Simulation summary

compound  symmetry  method  ΔH_mix relative to Pb2Sn2S3Te (Pmm2) and Pb2Sn2Se3Te (Pmm2) [meV per atom]
Pb2Sn2Se2STe  Pmm2, no. 25  PET-OMat-S (machine-learned potential)  -3.494